Calculated properties

Compound	Symmetry	Functional	Magnetic moment per atom [Bohr magnetons per atom]
IrBi2 intermetallic	P21/c	r2SCAN+rVV10	0.00